[RPBE//rev-vdW-DF2] Al(CH₃)₂F(ads) → Al(CH₃)F(ads) + CH₃(ads) on RuAl(100) with Al termination (remark: the saddle has no imaginary mode on a rigid slab): activation barrier from the adsorbed reactant = 0.68 eV, energy of the transition state relative to the gas-phase reactant = -0.42 eV
[optB88-vdW//rev-vdW-DF2] reaction Ru(cyclo[C(CH(CH2)(CH3))CHCHC(CH3)CHCH])(chd)* → Ru(chd)* + cyclo[C(CH(CH2)(CH3))CHCHC(CH3)CHCH]* on Ru(10-15), chd: 1,3-cyclohexadiene (remark: the same calculation in rev-vdW-DF2 missed its lab check; the barrier may be too low, as DFT didn't follow the whole path): activation barrier from the adsorbed reactant = 0.06 eV
[RPBE//rev-vdW-DF2] dissociation of adsorbed POF₃ into adsorbed PF₃ and O on Rh(211): activation barrier from the adsorbed reactant = 0.06 eV, energy of the transition state relative to the gas-phase reactant = 0.12 eV
[optB88-vdW//rev-vdW-DF2] dissociation of adsorbed MoCl₅ into adsorbed MoCl₄ and Cl on NH-precovered Mo(110) (5.3 NH per nm²), simulation cell of 1.12 nm² in the surface plane (remark: the same calculation in rev-vdW-DF2 missed its lab check on clean surfaces' barriers; the layer rearranges into a higher form than its reference, and a lower one may exist; an adsorbed state may be short-lived; it may split as it lands; further bonds break past the saddle): activation barrier from the adsorbed reactant = 0.11 eV
[RPBE//rev-vdW-DF2] the reaction AlH(CH3)2Cl* → Al(CH3)2Cl* + H* on Al/Sc-terminated Al3Sc(111): activation barrier from the adsorbed reactant = 0.09 eV
[r2SCAN+rVV10//rev-vdW-DF2] reaction SiC* → C* + Si* on Al-terminated θ-CuAl2(001) (remark: the same calculation in rev-vdW-DF2 missed its lab check; the saddle has no imaginary mode on a rigid slab): activation barrier from the adsorbed reactant = 0.60 eV
[rev-vdW-DF2] breakdown of Ti(HBr)(NH₂)Br₃ already adsorbed on N/Ti-terminated TiN(100) into Ti(NH₂)Br₃* and HBr* (remark: this method missed its lab check; a bond is so stretched that an adsorbate may be little more than its pieces; freeing the products takes more than this barrier; only an estimate, as no saddle converged; a reactant or product has no intact minimum): activation barrier from the adsorbed reactant = 0.04 eV
[RPBE//rev-vdW-DF2] scission of SiICH₂CHCH₂* into SiCH₂CHCH₂* and I* on the (011) face of PtSi terminated by Si (axes b < a < c): activation barrier from the adsorbed reactant = 0.45 eV
[rev-vdW-DF2] reaction AlH(N(CH3)2)2* → AlH(N(CH3)2)* + N(CH3)2* on Al-terminated Al3Ti(110) (remark: this method missed its lab check): activation barrier from the adsorbed reactant = 1.01 eV, energy of the transition state relative to the gas-phase reactant = -1.80 eV
[rev-vdW-DF2] reaction CHCHC* → CHC* + CH* on Si/Ti-terminated C54-TiSi2(131) (axes a < b < c) (remark: this method missed its lab check): activation barrier from the adsorbed reactant = 1.17 eV
[r2SCAN+rVV10//rev-vdW-DF2] dissociation of adsorbed CpH into adsorbed Cp and H on Al/Ni-terminated NiAl(110) (remark: the same calculation in rev-vdW-DF2 missed its lab check): activation barrier from the adsorbed reactant = 0.86 eV, energy of the transition state relative to the gas-phase reactant = -0.08 eV
[optB88-vdW//rev-vdW-DF2] CCN* dissociation to C2* + N* on the NiSi(111) surface exposing both Ni and Si (remark: the same calculation in rev-vdW-DF2 missed its lab check): activation barrier from the adsorbed reactant = 1.59 eV
[RPBE//rev-vdW-DF2] dissociation of adsorbed CF₃CO into adsorbed CCF₃ and O on Ir(111): activation barrier from the adsorbed reactant = 1.62 eV
[rev-vdW-DF2] splitting of C₂H₄(ads) into 2 CH₂(ads) fragments over Si-terminated tetragonal WSi₂ (112) (remark: this method missed its lab check): activation barrier from the adsorbed reactant = 1.71 eV, energy of the transition state relative to the gas-phase reactant = 0.31 eV
[RPBE//rev-vdW-DF2] Al(C₂H₅)Br(ads) → Al(C₂H₅)(ads) + Br(ads) on Al-terminated Al₃Ta(110) (remark: the saddle has no imaginary mode on a rigid slab; the top lies below the separated reactants or products): activation barrier from the adsorbed reactant = 0.29 eV
[rev-vdW-DF2] CNH(a) → NH(a) + C(a) on the cobalt (0001) surface (remark: this method missed its lab check): activation barrier from the adsorbed reactant = 1.19 eV
[rev-vdW-DF2] dissociation of adsorbed BHF₂ into adsorbed BHF and F on W(110) (remark: this method missed its lab check): activation barrier from the adsorbed reactant = 0.29 eV, energy of the transition state relative to the gas-phase reactant = -0.93 eV
[r2SCAN+rVV10//rev-vdW-DF2] dissociation of adsorbed cyclo[CH₂CH₂CH₂CH₂CH₂CH₂CH₂CH₂] into cyclo[CH₂CH₂CH₂CH₂CH₂CH₂CH₂CH]* and H* on Cu(111) (remark: the same calculation in rev-vdW-DF2 missed its lab check): activation barrier from the adsorbed reactant = 1.46 eV, energy of the transition state relative to the gas-phase reactant = 0.66 eV
[r2SCAN+rVV10//rev-vdW-DF2] dissociation of adsorbed PO into adsorbed O and P on Co/Si-terminated CoSi(100) (remark: the same calculation in rev-vdW-DF2 missed its lab check; the energy of spin polarization is rev-vdW-DF2's; the slab's lower magnetic state isn't used): activation barrier from the adsorbed reactant = 0.29 eV
[optB88-vdW//rev-vdW-DF2] the reaction SiBr2Cl* → SiBr2* + Cl* on Si-terminated TaSi2(10-12) (remark: the same calculation in rev-vdW-DF2 missed its lab check): activation barrier from the adsorbed reactant = 0.15 eV
[RPBE//rev-vdW-DF2] the reaction CH3CH2CH* → CH3CH2C* + H* on Si-terminated TiSi(210) (axes b < c < a): activation barrier from the adsorbed reactant = 0.95 eV
[rev-vdW-DF2] dissociation of SiBrI₂* into SiI₂* and Br* on Si-terminated hexagonal MoSi₂(101̄1) (remark: this method missed its lab check; the surface itself rearranges): activation barrier from the adsorbed reactant = 0.32 eV
[r2SCAN+rVV10//rev-vdW-DF2] the reaction Ti(CH3CH(CH2)CH3)I3* → TiI3* + CH3CH(CH2)CH3* on Al-terminated γ-TiAl(110) (remark: the same calculation in rev-vdW-DF2 missed its lab check; the slab's lower magnetic state isn't used): activation barrier from the adsorbed reactant = 0.39 eV
[optB88-vdW//rev-vdW-DF2] the reaction Al(EtCp)Cl2* → Al(EtCp)Cl* + Cl* on Al/Ir-terminated IrAl(110) (remark: the same calculation in rev-vdW-DF2 missed its lab check): activation barrier from the adsorbed reactant = 0.45 eV, energy of the transition state relative to the gas-phase reactant = -2.51 eV
[r2SCAN+rVV10//rev-vdW-DF2] CHOH* → HCO* + H* on the Mo/N-terminated β-Mo₂N(001) surface (remark: the same calculation in rev-vdW-DF2 missed its lab check; the program warned about an electronic state): activation barrier from the adsorbed reactant = 0.73 eV
[r2SCAN+rVV10//rev-vdW-DF2] the reaction CH3NH* → CH2NH* + H* on Si/Ti-terminated Ti5Si3(0001) (remark: the same calculation in rev-vdW-DF2 missed its lab check; run without spin, with rev-vdW-DF2's change with spin added; the program warned about an electronic state): activation barrier from the adsorbed reactant = 0.86 eV